Formula & Case & Theory & Nearest Si neighbor distance of the Mn solute [Å] & Nearest Ni neighbor distance of the Mn solute [Å] & Q$_{Bader}$(Mn solute) [e] & Atomic magnetic moment of the Mn solute, Hirshfeld partitioning [μB] & Site volume of the Mn solute from Voronoi tessellation [Å3] \\
\hline
Mn substitution for Si at the (110) TB in MnP-type NiSi & site of lowest segregation energy, one solute atom per 0.68 nm² & DFT (r2SCAN) & 2.45 & 2.46 & 0.73 & 3.70 & 12.7 \\